WMoN₂ [P6̄m2, #187] (P6̄m2-ordered, unlike-pair fraction 6%) was studied in PET-OMAD-S (machine-learned potential), where its energy difference ΔE with respect to the P6̄m2 arrangement having 12% dissimilar-atom pairs equals 2.149 meV per atom.